Co<sub>3</sub>Si in No. 194, Co-site Re, 1 in 18 / r2SCAN meta-GGA / mean distance from the doped site to its 12 nearest neighbours 2.496 Å / change in volume per atom 2.583 %
four-layer hexagonal barium ruthenate, Ba-site Ca (site 1 of 2), 1 in 8 / r2SCAN meta-GGA (remark: doubtful: the result may have an error that comes from the set-up or the analysis) / mean distance from the doped site to its 12 nearest neighbours 2.900 Å
Cu<sub>3</sub>Au<sub>5</sub> in No. 65, Au-site Ni (site 1 of 3), 1 in 20 / r2SCAN meta-GGA / mean distance from the doped site to its 12 nearest neighbours 2.740 Å / change in volume per atom -1.644 %
L12 triiron aluminide, Fe-site Pd, 8.33% Pd / r2SCAN meta-GGA / mean distance from the doped site to its 12 nearest neighbours 2.633 Å / change in volume per atom 2.545 %
epsilon-Al<sub>8</sub>Fe<sub>5</sub>, Fe-site Sn (12-fold site), 1 in 10 / r2SCAN meta-GGA / mean distance from the doped site to its 12 nearest neighbours 2.839 Å / change in volume per atom 4.980 %
atokite (SnPd<sub>3</sub>), Sn-site Au, 6.25% Au / r2SCAN meta-GGA (remark: doubtful: the k-mesh, or the interpolation on it, may be too coarse) / mean distance from the doped site to its 12 nearest neighbours 2.842 Å
L12 Rh<sub>3</sub>Ta in No. 221, Rh-site Al, 16.7% Al / r2SCAN meta-GGA / mean distance from the doped site to its 12 nearest neighbours 2.746 Å / change in volume per atom 1.114 %
Rb2HfF6 in P-3m1, Ca substituting for Rb, 1 in 6 / DFT (PBEsol) / mean distance from the doped site to its 12 nearest neighbours 3.020 Å / change in volume per atom -1.908 %
MgIn9Ga2 in P4/mmm, Tl substituting for Ga, 1 in 4 / r2SCAN meta-GGA / mean distance from the doped site to its 12 nearest neighbours 3.336 Å / change in volume per atom 2.522 %
InSc<sub>3</sub>S in No. 166, In-site Ge, 1 in 7 / r2SCAN meta-GGA (remark: doubtful: a label or description may not fit the structure that was computed) / mean distance from the doped site to its 12 nearest neighbours 3.155 Å
Zr4Co7Ge6 in Im-3m, Mn substituting for Zr, 12.5% Mn / r2SCAN meta-GGA / mean distance from the doped site to its 12 nearest neighbours 2.737 Å
Ni<sub>3</sub>Sb in No. 223, Sb-site Bi, 1 in 8 / r2SCAN meta-GGA (remark: doubtful: the cells may differ in a second way, such as a distortion that only some of them made, so their differences needn't come from the stated change) / mean distance from the doped site to its 12 nearest neighbours 2.716 Å / change in volume per atom 1.151 %
SnAu<sub>5</sub> in No. 155, Au-site Fe (next to 9 Au and 3 Sn), 1 in 20 / r2SCAN meta-GGA / mean distance from the doped site to its 12 nearest neighbours 2.902 Å / change in volume per atom -0.855 %
cubic calcium metasilicate perovskite in No. 221, Ca-site Hf, 1 in 8 / r2SCAN meta-GGA (remark: doubtful: the cell's symmetry or starting geometry may have kept it from a lower structure) / mean distance from the doped site to its 12 nearest neighbours 2.526 Å
orthorhombic perovskite potassium niobate, K-site Cd, 1 in 6 / r2SCAN meta-GGA (remark: doubtful: the result may have an error that comes from the set-up or the analysis) / mean distance from the doped site to its 12 nearest neighbours 2.791 Å
InAg<sub>2</sub>Au in No. 119, In-site Cd, 1 in 8 / r2SCAN meta-GGA / mean distance from the doped site to its 12 nearest neighbours 2.951 Å / change in volume per atom -0.266 %
In<sub>9</sub>Mg<sub>2</sub>Sr in No. 123, Mg-site Li, 1 in 8 / r2SCAN meta-GGA / mean distance from the doped site to its 12 nearest neighbours 3.234 Å / change in volume per atom -0.311 %
SnTi<sub>3</sub> in No. 221, Ti-site Cu, 1 in 24 / r2SCAN meta-GGA / mean distance from the doped site to its 12 nearest neighbours 2.898 Å / change in volume per atom -0.855 %
Tl<sub>2</sub>PdF<sub>6</sub> in No. 225, Tl-site Sn, 1 in 8 / DFT (PBEsol) (remark: doubtful: the result may have an error that comes from the set-up or the analysis) / mean distance from the doped site to its 12 nearest neighbours 2.909 Å
CaCsAt<sub>3</sub> in No. 194, Cs-site K, 1 in 6 / r2SCAN meta-GGA (remark: doubtful: a reported test of magnetic order or of stability may not show what is said of it) / mean distance from the doped site to its 12 nearest neighbours 4.438 Å
Ti<sub>8</sub>Sr<sub>7</sub>BaO<sub>24</sub> in No. 221, Sr-site La (site 3 of 3), 1 in 7 / r2SCAN meta-GGA (remark: doubtful: a reported test of magnetic order or of stability may not show what is said of it) / mean distance from the doped site to its 12 nearest neighbours 2.719 Å
Al<sub>2</sub>BiLaO<sub>6</sub> in No. 44, Bi-site Si, 1 in 4 / HSE06 hybrid DFT (remark: doubtful: the result may have an error that comes from the set-up or the analysis) / mean distance from the doped site to its 12 nearest neighbours 2.571 Å
SrSiO3 in Pm-3m, Hf substituting for Sr, 1 in 8 / r2SCAN meta-GGA / mean distance from the doped site to its 12 nearest neighbours 2.513 Å / change in volume per atom 14.64 %
Co3Ag in P-6m2, Au substituting for Ag, 1 in 9 / r2SCAN meta-GGA (remark: doubtful: the cells may differ in a second way, such as a distortion that only some of them made, so their differences needn't come from the stated change) / mean distance from the doped site to its 12 nearest neighbours 2.691 Å
SnGa<sub>3</sub>Ag<sub>12</sub> in No. 123, Ga-site Si (site 2 of 2), 1 in 6 / r2SCAN meta-GGA / mean distance from the doped site to its 12 nearest neighbours 2.874 Å / change in volume per atom -0.054 %
AlB2-type chromium diboride in No. 191, Cr-site Be, 1 in 8 / r2SCAN meta-GGA (remark: doubtful: the result may have an error that comes from the set-up or the analysis) / mean distance from the doped site to its 12 nearest neighbours 2.302 Å
chromium gallium carbide MAX phase, Ga-site Be, 1 in 8 / r2SCAN meta-GGA (remark: doubtful: the cells may be in different spin or electronic states, so their differences needn't come from the stated change) / mean distance from the doped site to its 12 nearest neighbours 2.706 Å
L12 Co<sub>3</sub>Ti in No. 221, Ti-site Mg, 1 in 8 / DFT (PBEsol) / mean distance from the doped site to its 12 nearest neighbours 2.534 Å
tetragonal SrTiO3 in I4/mcm, Bi substituting for Sr, 12.5% Bi / r2SCAN meta-GGA (remark: doubtful: the result may have an error that comes from the set-up or the analysis) / mean distance from the doped site to its 12 nearest neighbours 2.773 Å
cubic perovskite strontium ferrate(IV) in No. 221, Sr-site Zr, 1 in 7 / r2SCAN meta-GGA (remark: doubtful: the result may have an error that comes from the set-up or the analysis) / mean distance from the doped site to its 12 nearest neighbours 2.542 Å
Tl<sub>2</sub>MoNaF<sub>6</sub> in No. 225, Tl-site Ge, 1 in 8 / DFT (PBEsol) (remark: doubtful: the cells may differ in a second way, such as a distortion that only some of them made, so their differences needn't come from the stated change) / mean distance from the doped site to its 12 nearest neighbours 2.908 Å
Ir<sub>2</sub>ScBa<sub>3</sub>O<sub>9</sub> in No. 164, Ba-site Y (site 1 of 2), 1 in 6 / r2SCAN meta-GGA (remark: doubtful: the result may have an error that comes from the set-up or the analysis) / mean distance from the doped site to its 12 nearest neighbours 2.786 Å